Computed values

Formula, Symmetry, System, Method, Remark, Result
cubic sodium monosulfide, -, -, LDA, -, calculated band gap 2.22 eV
molybdenum manganese silicide Mo2MnSi, Fm-3m, -, PBE, not the ground state, density of states within about 0.2 eV of the Fermi level 1.025 states/eV per atom; mean Fermi velocity 3.280 10⁵ m/s; spin polarisation near the Fermi level 38.91 %; largest spin moment on one atom 1.855 μB
lead hafnium titanium oxide Pb2HfTiO6, I4mm, (100) plane strained biaxially by +1%, r2SCAN, -, "hole mass (harmonic mean over directions) 0.542 m_e; energy relative to the unstrained cell 1.699 meV/atom; mean in-plane stress, positive in tension 2.314 GPa"
ordered InP0.75As0.25, Cm, -, r2SCAN, -, hole mass (harmonic mean over directions) 0.138 m_e